DFT results

With GW (G0W0 from HSE06), we obtain for monoclinic ordered Hg0.5Zn0.5Se (space group No. 8) (4 GPa) a theoretical min. direct gap of 1.252 eV. With LDA, we obtain for hexagonal Ti2CAs (space group No. 194) a heat of formation of -1.03 eV atom⁻¹.